Calculated properties

PBE0-D3(BJ)//ωB97X-D3(BJ) predicts that the formation of the ZrCl2⁺/O⁻ ion pair in electron collisions with free ZrOCl2 molecules (remark: not checked against measurements) has a thermochemical threshold energy at 0 K of 13.23 eV. CCSD(T)//ωB97X-D3(BJ) predicts that the gas-phase electron-impact dissociative ionization e + InFI → InI⁺ + F + 2e (remark: not checked against measurements) has a thermochemical threshold energy at 0 K of 11.63 eV.